Simulation summary

According to r²SCAN, YbRu2P2 in I4/mmm has a cell volume per atom of 16 Å3/atom. At the r²SCAN level, LiNbO3-type ZnTiO3 in R3c shows a cell volume per atom of 10 Å3/atom.